## 4H-CSi, point defect C_{i}, 4H polytype, charge -2, C1 symmetry, local vibrational mode: the 2nd highest of 2
HSE06 at r²SCAN's lattice results
harmonic vibrational wavenumber: 1044 cm^-1

## polar orthorhombic (Pca21) HfO2 with Sc on 12.5% of the cation sites and Ta on 12.5% of the cation sites, stress-free, one quasi-random Hf24Sc4Ta4O64 cell
HSE06 results
remark: not checked against measurements
computed E_gap (counting any defect levels): 5.29 eV

## HfO4Zr (P-1, no. 2), point defect B_{Zr}, atomically ordered alloy
HSE06 results
remark: the host's gap may be too narrow; not checked against measurements
(+3/-1) transition level above the valence band: 1.01 eV
(+3/-1) transition level below the conduction band: 4.44 eV

## OH⁻-mediated Si–O bond scission in aqueous Si(OH)3-OAl(OH)2(H2O) (a molecular model of aluminum silicate), 3 additional explicit H₂O, etchant at 1 mol L⁻¹, alternative pathway (associative) rather than the lowest found
r²SCAN-D4/SMD//B3LYP-D4 results
remark: this method missed its lab check; the metal has fewer neighbors than in many solids, so may react far more easily than its film; the metal may hold too few waters; forms with a further bridge, which can be much lower, were left out
ΔG‡ at 25 °C (maximum rise in G from the reactants or any prior minimum): 103.5 kJ mol⁻¹